DFT results

formula, case, method, remark, "packing density with the lowest energy per molecule among 3.64, 4.55 and 5.21 [molecules/nm²]"
unmodified copper (111), "ordered monolayer of the phosphonic acid C11H25O3P (R-PO(OH)2 → RPO3H* + ½ H2, R = undecyl)", optB88-vdW on rev-vdW-DF2 geometries, this kind of calculation missed its lab check, 5.21